{"compound": "gaseous MnBr2⁻", "system": "quintet, anion of: manganese dibromide", "method": "ωB97X-D3(BJ)", "r(Mn-Br) (center to ligand) [Å]": 2.374, "Br-Mn-Br bond angle [°]": 180}